First-principles data

1. O-deficient La-doped monoclinic ZrO2 (P21/c), 6.25% of cations replaced by La, 1.56% of O sites vacant to balance the dopant and 3.12% more vacant and uncompensated, fully relaxed Zr30La2O61 supercell, one special quasi-random structure: DFT (PBEsol) (remark: not checked against measurements; the gap is narrow, which makes responses unsure) mean static dielectric constant at fixed strain 22.7, average ion-clamped dielectric constant ε∞ 6.44, smallest principal value of εr^S (static) 18.5, intermediate principal static κ at fixed strain 23.4, largest principal static εr at constant strain 26.2
2. an isolated pair of neutral Y and Tl atoms, lowest electronic state found, relative to the separate atoms: scalar-relativistic Hartree-Fock (remark: not checked against measurements; lacks spin-orbit coupling, which matters here) interaction potential at an internuclear distance of 1.8 Å 14.73 eV, interaction potential at an internuclear distance of 2 Å 7.452 eV, interaction potential at an internuclear distance of 2.2 Å 3.505 eV, interaction potential at an internuclear distance of 2.4 Å 1.334 eV, interaction potential at an internuclear distance of 2.6 Å 0.171 eV
3. conversion of adsorbed RuH2 and adsorbed hydrogen into adsorbed RuH and adsorbed H2 on Ru(0001): harmonic transition-state theory on rev-vdW-DF2 (remark: this method missed its lab check on barriers) log10 of the forward reaction rate per site in s⁻¹ at unit coverages and 200 °C 3.7, log10 of the forward reaction rate per site in s⁻¹ at unit coverages and 300 °C 5.6, log10 of the forward reaction rate per site in s⁻¹ at unit coverages and 400 °C 7.0, lg(k_rev/s⁻¹) at 300 °C, site-normalised, unit coverages 10.2
4. chlorine-passivated Si(100)-2×1 surface with a single Cl on every dimer atom, O atom (bonded to Ru, and to Si of the surface; one of 2 alike) of intact adsorbed RuO4, surface coverage 0.85 nm⁻²: r2SCAN ΔSCF on r2SCAN+rVV10 geometries (remark: its lab check passed, but had no case like this; at best metastable, as a reacted form is lower; a bond of the surface opens; less sure, as electrons probably drifted into a level that the hole pulls down) EB(O 1s) (adsorbate-free surface E_vac = 0, calibrated to one experimental line) 536.39 eV
5. Ga dangling bond back-bonded to three N atoms near the HfO2/GaN(0001) interface, 0.7 Å into the GaN from interface 1, the Ga face, (0001), of GaN against HfO2, total charge 0, reaction: Ga• + H2 → Ga-H + H: LC-ωPBE (remark: one path at one site in one model; the released atom ends up bonded, not free; a doubtful saddle; no saddle lies above both ends; not checked against measurements) Ea,fwd 0.73 eV
6. pair of neutral P and Cl atoms in vacuum, vs. Ecm, classical scattering on the repulsive part of V(r), lowest state found: scalar-relativistic r2SCAN (remark: not checked against measurements) transport cross-section σtr at E = 100 eV 3.23 Å², transport cross-section σtr at E = 300 eV 1.77 Å², transport cross-section σtr at E = 1000 eV 0.772 Å², transport cross-section σtr at E = 3000 eV 0.326 Å²
7. interstitial O in amorphous In-Ga-Zn oxide (In:Ga:Zn = 1:2:1), at a site where it rests at charge 0 as a peroxide ion, with O bonded to Ga at 1.89 Å, Zn at 2.09 Å, and O bonded to Zn at 2.03 Å, In at 2.16 Å: HSE06 (relaxed in HSE06) (remark: a learned potential made the glass; not checked against measurements, and a related check on crystals missed; the RPA puts such levels lower in energy; one site in one model) transition level (2−/0) below Ec 1.15 eV
8. (0001)-oriented wurtzite AlN between short-circuited (110)-oriented NiSi2 electrodes, film thickness 8 cation planes, fluorite NiSi2 electrodes strained to the film, sharp interfaces, single domain: RPBE on r2SCAN+rVV10 geometries (remark: not checked against measurements; an electrode reconstructed) electric field in the film perpendicular to the interfaces (positive in the polarisation direction) 3.6 MV/cm
9. hydroxyl-terminated wurtzite ZnO(0001) with bridging OH at a surface density of 5.6 nm⁻², surface Zn atom (bonded to 3 O, and to O of the adsorbate; 1.4 Å below the adsorbate-free surface's top heavy atom) beside the adsorbed product of the step O-H* + MoO2Cl2 → O-MoO2Cl* + HCl, surface coverage 0.92 nm⁻²: r2SCAN ΔSCF on r2SCAN+rVV10 geometries (remark: its lab check passed, but had no case like this; the slab has an unscreened polarization field; the slab's own field lowers the top's lines by roughly 0.2 eV against the substrate's; its calibration, in a metal, may not carry over; the product may have lower forms) EB(Zn 2p3/2) (adsorbate-free surface E_vac = 0, calibrated to one experimental line) 1024.35 eV
10. a-GeO2, reaction Ge-O + H2O → Ge-OH + H-O of one molecule with one Ge-O bond, one scissile bond of 1.75 Å selected for a low-lying transition state, with 4 O around the target Ge and 2 Ge around the leaving O, whose other bond is at 126° to it: PBE0-D3(BJ) on r2SCAN+rVV10 geometries (remark: not checked against measurements; a learned potential made the glass) relative energy ΔE of the reactant complex (free gas + empty glass = 0) -0.61 eV
11. AlMe3 adsorbed on Ge(100)-(2×1), with one OH and one H on each dimer, and every OH on the same side of the row, not dissociated, surface concentration 0.78E14 cm-2: RPA+rSE@PBEsol//r2SCAN+rVV10 (remark: not checked against measurements; counts from the monomer, though the vapour can be largely dimers; at best metastable, as a reacted form is lower in r2SCAN+rVV10) adsorption energy E_ads (negative = exothermic) -1.51 eV
12. clean (0001) facet of Co, reaction AlMe2(OiPr) → AlCH3* + CH3* + C3H7O* (in which further bonds part too; AlMe2(OiPr) = isopropoxodimethylaluminium), A = 0.84 nm² per cell: RPBE//r2SCAN+rVV10 (remark: r2SCAN+rVV10 missed its lab check on barriers; a higher saddle may lie on the way; a lower path may exist; other bonds change too) activation barrier from the adsorbed state 1.00 eV, transition-state energy relative to the separated reactants 0.97 eV, largest barrier from any local minimum along the path 1.03 eV
13. Si(001) with an overlayer of HfO2, O atom (bonded to 3 Hf at 1.99 to 2.32 Å; 3.3 Å from the defect's centre; 3.0 Å into the amorphous HfO2 from the interface) at an O vacancy (charge +2; 4.2 Å into the amorphous HfO2 from the interface) in a stack: HSE06 ΔSCF (remark: atoms' shifts narrowly missed their lab check; one small model of the interface; includes a wider rearrangement of the stack; atoms move off their sites; the defect has rebonded away from its first site; not converged with the cell's size) O 1s binding energy shift with respect to the same atom without the defect 1.19 eV
14. RhAl (Pm-3m): DFT (PBEsol) (remark: not checked against measurements) Schottky defect formation energy per formula unit, non-interacting defects 1.87 eV, E_f of an antisite pair at infinite separation 5.38 eV, E_f(V_Rh + Rh_i) at infinite separation 8.10 eV, E_f(V_Al + Al_i) at infinite separation 8.73 eV
15. hydroxylated monoclinic HfO2(001), with 7.6 bridging OH per nm², band of the rock of CH3 bonded to Si (mixed with the antisymmetric Si-C stretch of CH3 bonded to Si; the 2nd highest in wavenumber of 3 such; 2 modes per cell) at the reacting site after the step O-H* + SiMe3(NMe2) → O-SiMe3* + HNMe2, 1.1 nm² cell: r2SCAN+rVV10 (remark: not checked against measurements; the product may have lower forms) infrared intensity per cell for polarization perpendicular to the surface 5.9 km/mol
16. amorphous In-Ga-Zn oxide (In:Ga:Zn = 1:3:2), Zn atom (bonded to 4 O at 1.85 to 2.05 Å), defect-free, quenched sample 1: LAK on r2SCAN geometries (remark: such values missed their lab check; a learned potential made the glass) ⁶⁷Zn quadrupole coupling constant (C_Q) -27.7 MHz
17. bare Mo(110), C atom (bonded to 2 O and C, and to Mo of the surface) of intact adsorbed EtCOOH, coverage 0.89 per nm²: RPBE ΔSCF on r2SCAN+rVV10 geometries (remark: its lab check passed, but had no case like this) carbon 1s electron binding energy below the Fermi level after calibration against a single experimental peak 286.49 eV
18. V_O near the interface of amorphous HfO2 deposited on monolayer WS2, d = 3.2 Å from interface 1 into a-HfO2, local coordination 3 × Hf: HSE06+D3(BJ) (remark: one site in one model; shallow levels aren't counted; a lower structure may be missing) equilibrium charge state at EF = E_VBM of monolayer WS2 2 e, ground-state defect charge q with εF at the monolayer WS2 conduction-band minimum 1 e
19. wurtzite GaN, Cr_{Ga}, Δμi = 0 for all elements, relative to the elemental phases: r2SCAN with HSE06 band edges (remark: not checked against measurements) formation energy for EF in the middle of the band gap 0.53 eV, equilibrium charge state for a mid-gap Fermi level 1 e
20. polar orthorhombic (Pca21) Hf0.5Zr0.5O2 with Ge on 6.25% of the cation sites and Ti on 6.25% of the cation sites, stress-free, one quasi-random Hf14Zr14Ge2Ti2O64 cell: r2SCAN+rVV10 Q_Bader(Ge), mean 2.52 e, Q_Bader(Hf), mean 2.73 e, Q_Bader(Zr), mean 2.69 e, Q_Bader(Ti), mean 2.36 e, Q_Bader(O), mean -1.34 e
21. Si on W's site in amorphous W2C, mean over sites: RPBE on r2SCAN geometries (remark: not checked against measurements; a learned potential made the glass; only 2 sites gave a value; sites were chosen for an easy hop of the host's atom) binding energy to a neighboring W vacancy (positive = attractive) -0.77 eV, Em into a neighbouring V_W 0.59 eV, excess activation energy of vacancy-mediated hopping over W's own (hop barrier difference less vacancy binding) 0.70 eV
22. amorphous SiO2 surface with an OH density of 4.1 nm⁻², reaction O-H* + Hf(MeCp)2Me2 → O-Hf(MeCp)Me2* + MeCpH (Hf(MeCp)2Me2 = dimethylbis(methylcyclopentadienyl)hafnium), A = 1.45 nm² per cell: ωB97M-V//r2SCAN+rVV10 (remark: r2SCAN+rVV10 missed its lab check on barriers; one patch of a glass that a learned potential made; the saddle may be that of another motion; the slab has a lower form) activation barrier from the adsorbed state 1.29 eV, transition-state energy relative to the separated reactants 0.18 eV
23. Y4C5 (Pbam), geometry optimized at the r²SCAN level, axis convention c < a < b: r2SCAN + Boltzmann transport with a constant relaxation time (remark: this method missed its lab check on Hall coefficients for a constant mean free path) ordinary low-field Hall coefficient RH for B ∥ a at 295 K (negative for electrons) -3.85 ×10⁻¹⁰ m³/C, low-field Hall coefficient R0 for H ∥ b at T = 295 K -3.68 ×10⁻¹⁰ m³/C, low-field ordinary Hall coefficient RH at 295 K for B ∥ c 11.2 ×10⁻¹⁰ m³/C, orientationally averaged weak-field ordinary Hall coefficient at 295 K 1.23 ×10⁻¹⁰ m³/C
24. clean Cu(111) single-crystal surface, ordered monolayer of the thiol C6H5F9S (R-SH → RS* + ½ H2, R = 1H,1H,2H,2H-perfluorohexyl), molecules packed at 3.04 per nm², 1 to a cell: BEEF-vdW on rev-vdW-DF2 geometries (remark: not checked against measurements; without the metal adatoms that real thiolates bind) reaction energy per molecule relative to the uncoated surface and gas-phase molecules (negative = favorable) -1.28 eV